DFT results

underdense amorphous InGaZnO₄ of density 4.75 g/cm³, Ga atom (bonded to 4 O at 1.79 to 1.95 Å), defect-free, quenched sample 4 | HSE06 on r2SCAN geometries (remark: such values missed their lab check; a learned potential made the glass) | ⁷¹Ga quadrupolar coupling constant C_Q: -21.6 MHz